DFT results

| Crystal | Symmetry | Method | Shear modulus [GPa] | Young's modulus [GPa] |
|---|---|---|---|---|
| CrTi<sub>2</sub>B<sub>2</sub> | P4/mbm | DFT (r2SCAN) | 180 | 420 |
| VCdCuO<sub>4</sub> | Cmcm | r2SCAN+U+rVV10 | 36 | 100 |
| Nb2CuSi2 | C2/m | r2SCAN+rVV10 | 103 | 264 |
| Sc<sub>2</sub>TeO<sub>6</sub> | P2<sub>1</sub>2<sub>1</sub>2<sub>1</sub> | DFT (r2SCAN) | 70 | 185 |
| Ni2TiIn | Fm-3m | DFT (r2SCAN) | 52 | 141 |
| CdAg<sub>2</sub>SiTe<sub>4</sub> | I-4 | r2SCAN+rVV10 | 14 | 38 |
| RhAgK<sub>2</sub>Cl<sub>6</sub> | P-3m1 | r2SCAN+rVV10 | 5 | 13 |
| SnBaGe<sub>3</sub>O<sub>9</sub> | P-6c2 | DFT (r2SCAN) | 42 | 111 |
| Ga<sub>2</sub>Bi<sub>5</sub>O<sub>12</sub> | C2/m | DFT (r2SCAN) | 39 | 105 |
| NpGdTe<sub>4</sub> | Imm2 | DFT (r2SCAN) | 27 | 68 |
| Bi<sub>2</sub>Y<sub>3</sub>Te | I4/mmm | DFT (r2SCAN) | 37 | 91 |
| SnAlCuSe<sub>4</sub> | I-4 | r2SCAN+rVV10 | 24 | 60 |
| ZrMgI<sub>6</sub> | P-31c | r2SCAN+rVV10 | 9 | 23 |
| Pt<sub>4</sub>Y<sub>3</sub>Ge<sub>6</sub> | P2<sub>1</sub>/m | DFT (r2SCAN) | 41 | 111 |
| Be<sub>2</sub>Ta<sub>3</sub> | P4/mbm | r2SCAN+rVV10 | 116 | 292 |
| ZrHf<sub>2</sub>C<sub>3</sub> | P-3m1 | DFT (r2SCAN) | 187 | 445 |
| ZnCa<sub>3</sub>O<sub>4</sub> | P6<sub>3</sub>mc | DFT (r2SCAN) | 30 | 82 |
| KTlSiSe3 | C2/m | r2SCAN+rVV10 | 8 | 20 |
| LaGe | Cmcm | DFT (r2SCAN) | 36 | 91 |
| AlAu<sub>6</sub>Mg<sub>8</sub> | R-3 | DFT (r2SCAN) | 35 | 92 |
| Ti<sub>8</sub>O<sub>13</sub> | P-1 | r2SCAN+U+rVV10 | 71 | 190 |
| FeCa<sub>3</sub>Si<sub>2</sub>O<sub>8</sub> | Pmc2<sub>1</sub> | r2SCAN+U | 42 | 112 |
| Hf<sub>4</sub>MgN<sub>5</sub> | I4/m | DFT (r2SCAN) | 183 | 444 |
| InNa | Fd-3m | DFT (r2SCAN) | 17 | 43 |